1. Cu2MnO4 [Fdd2]: r2SCAN+U shortest Cu–O bond length 1.83 Å, shortest Mn–O bond length 1.89 Å
2. TlYGeS4 [No. 11]: r2SCAN+rVV10 shortest Ge–S bond length 2.18 Å, shortest Y–S bond length 2.75 Å, shortest Tl–S bond length 3.09 Å
3. BaZrBr6 [No. 12]: r2SCAN+rVV10 shortest Zr–Br bond length 2.60 Å, shortest Ba–Br bond length 3.21 Å
4. NaBC4N4 [No. 227]: DFT (r2SCAN) shortest C–N bond length 1.15 Å, shortest B–C bond length 1.58 Å, shortest Na–N bond length 2.37 Å
5. Ti3BBi [P63/mmc]: DFT (r2SCAN) shortest Ti–B bond length 2.17 Å, shortest Ti–Bi bond length 3.04 Å
6. SrMnF6 [No. 225]: r2SCAN+U shortest Mn–F bond length 1.81 Å, shortest Sr–F bond length 2.40 Å
7. Ca3Ni2Zn7 [No. 166]: DFT (r2SCAN) shortest Ni–Zn bond length 2.44 Å, closest Zn–Zn contact distance 2.65 Å, shortest Ca–Ni bond length 3.11 Å, shortest Ca–Zn bond length 3.16 Å
8. C10H8CdClN3S [No. 2]: r2SCAN+rVV10 shortest N–H bond length 1.02 Å, shortest C–H bond length 1.08 Å, shortest C–N bond length 1.17 Å, closest C–C contact distance 1.37 Å, shortest C–S bond length 1.64 Å, shortest Cd–N bond length 2.29 Å
9. La2MgSn [No. 225]: DFT (r2SCAN) shortest La–Mg bond length 3.41 Å, shortest La–Sn bond length 3.41 Å
10. CaBi2B4O10 [No. 2]: DFT (r2SCAN) shortest B–O bond length 1.33 Å, shortest Bi–O bond length 2.10 Å, shortest Ca–O bond length 2.37 Å
11. Na3Cd2HfO6 [No. 12]: DFT (r2SCAN) shortest Hf–O bond length 2.10 Å, shortest Cd–O bond length 2.27 Å, shortest Na–O bond length 2.36 Å
12. Tl3Bi3PuS8 [No. 166]: r2SCAN+rVV10 shortest Pu–S bond length 2.71 Å, shortest Bi–S bond length 2.82 Å, shortest Tl–S bond length 3.17 Å
13. KCaAcCl6 [No. 163]: r2SCAN+rVV10 shortest Ca–Cl bond length 2.73 Å, shortest Ac–Cl bond length 2.89 Å, shortest K–Cl bond length 3.11 Å
14. C14H16Cl2PtS2 [No. 2]: r2SCAN+rVV10 shortest C–H bond length 1.08 Å, closest C–C contact distance 1.39 Å, shortest C–S bond length 1.78 Å, shortest Pt–S bond length 2.30 Å, shortest Pt–Cl bond length 2.31 Å
15. MgGa2SiAs4 [I-42m]: DFT (r2SCAN) shortest Si–As bond length 2.36 Å, shortest Ga–As bond length 2.47 Å, shortest Mg–As bond length 2.58 Å
16. Zr11Co4Ga9 [Cmmm]: DFT (r2SCAN) shortest Zr–Co bond length 2.53 Å, shortest Co–Ga bond length 2.63 Å, shortest Zr–Ga bond length 2.84 Å
17. HfPdPtGa [No. 216]: DFT (r2SCAN) shortest Hf–Pd bond length 2.77 Å, shortest Hf–Pt bond length 2.77 Å, shortest Pd–Ga bond length 2.77 Å
18. Ce5NiPb3 [No. 193]: DFT (r2SCAN) shortest Ce–Ni bond length 2.86 Å, shortest Ce–Pb bond length 3.31 Å
19. LiCa2CoN2 [No. 136]: DFT (r2SCAN) shortest Co–N bond length 1.78 Å, shortest Li–N bond length 1.92 Å, shortest Ca–N bond length 2.50 Å
20. TaNb5Rh2 [No. 115]: DFT (r2SCAN) closest Nb–Nb contact distance 2.56 Å, shortest Ta–Nb bond length 2.58 Å, shortest Ta–Rh bond length 2.87 Å
21. La3Pd4Al4 [Immm]: DFT (r2SCAN) shortest Pd–Al bond length 2.62 Å, shortest La–Pd bond length 3.00 Å
22. GaOF [P21/c]: DFT (r2SCAN) shortest Ga–O bond length 1.82 Å, shortest Ga–F bond length 1.87 Å
23. Fr2GeF6 [No. 164]: DFT (r2SCAN) shortest Ge–F bond length 1.81 Å, shortest Fr–F bond length 3.19 Å
24. Cs2PaI4Cl2 [No. 12]: r2SCAN+rVV10 shortest Pa–Cl bond length 2.60 Å, shortest Pa–I bond length 3.05 Å, shortest Cs–Cl bond length 3.54 Å